Compound & Space group & Theory & Remark & Formation energy per atom [eV per atom] \\
\hline
AgAl₂CuSTe₃ & P1 & GGA-PBEsol & - & -0.4 \\
Cd₂MgS₄Zn & R3m & r²SCAN & - & -1.1 \\
Fe2TlS2 & I4/mmm & BEEF-vdW & doubtful: it includes the strain energy of another functional's geometry & -0.4 \\
GeSiTa₁₄ & Cmmm & AM05 & doubtful: it includes the strain energy of another functional's geometry & 0.0 \\